Crystal	Space group	Case	expt.	Functional	Remark	Result
magnesium mercury zinc selenide Mg2Hg3Zn2Se7	R3m	-	-	r²SCAN	-	reciprocal of the direction-averaged inverse hole effective mass 0.206 m₀
LiAlSiGeO6	P2	(010) biaxial strain, ε = +0.5%	-	r²SCAN	-	reciprocal of the direction-averaged inverse hole effective mass 2.475 m₀; strain energy 0.196 meV atom⁻¹; mean biaxial stress (tension positive) 0.586 GPa
anatase TiO2	I41/amd	+0.75% shear strain between [001] and [110]	unstrained TiO2 (anatase, I41/amd): hole mass 0.8 m_e	GFN1-xTB (tight binding)	doubtful	reciprocal of the direction-averaged inverse hole effective mass 1.199 m₀
sulphur	P2_1/c	4 GPa	-	AK13	-	reciprocal of the direction-averaged inverse hole effective mass 1.540 m₀
Na4BaAs2	R-3m	+3% biaxial strain in the (10-10) plane	-	HLE16	-	reciprocal of the direction-averaged inverse hole effective mass 0.504 m₀
CuAgSbO3	Pc	at 2.5 GPa	-	r2SCAN+D3(BJ)	-	reciprocal of the direction-averaged inverse hole effective mass 2.544 m₀
C8H6N2O2Se4	P-1	(100) biaxial strain, ε = +1.6%	-	rev-vdW-DF2	-	reciprocal of the direction-averaged inverse hole effective mass 0.495 m₀
Rb2Cd2PBi	P4mm	-	-	r²SCAN	doubtful: the gap is so narrow that the bands may be inverted	reciprocal of the direction-averaged inverse hole effective mass 0.331 m₀
aluminum gallium telluride AlGaTe2	Cm	-	-	rVV10	-	reciprocal of the direction-averaged inverse hole effective mass 0.169 m₀; polycrystalline shear modulus in the Voigt-Reuss-Hill approximation 14.74 GPa; E_Hill 37.19 GPa; Poisson's ratio (Voigt–Reuss–Hill average) 0.261
sodium gold telluride Na3AuTe2	I4_132	uniaxially strained by +3.6% along [111], zero transverse strain	-	r²SCAN	doubtful	reciprocal of the direction-averaged inverse hole effective mass 2.743 m₀
GeClBr	C2/m	-	-	r2SCAN+rVV10	-	reciprocal of the direction-averaged inverse hole effective mass 1.716 m₀
alpha-TeO2	P41212	-	-	HSE06	doubtful: two programs disagree under PBEsol	reciprocal of the direction-averaged inverse hole effective mass 2.279 m₀
C4H10NO5Re	Pca2_1	2 GPa	-	r²SCAN	doubtful	reciprocal of the direction-averaged inverse hole effective mass 5.460 m₀
Co8P8Te5Se3	P1	-1% biaxial strain in the (001) plane	-	PBEsol	-	reciprocal of the direction-averaged inverse hole effective mass 0.460 m₀; strain energy 3.592 meV atom⁻¹; mean biaxial stress (tension positive) -3.786 GPa
lithium lanthanum iron oxide LiLa2FeO6	R-3	(11-20) biaxial strain, ε = -2%	-	HSEsol	not the ground state	reciprocal of the direction-averaged inverse hole effective mass 1.303 m₀; largest single-site spin moment (m_max) 2.665 Bohr magnetons
SrCaS2O8	R-3	-0.8% [0001] uniaxial strain	-	PBEsol	-	reciprocal of the direction-averaged inverse hole effective mass 2.820 m₀; strain energy 0.197 meV atom⁻¹; σ (uniaxial, tension positive) -0.366 GPa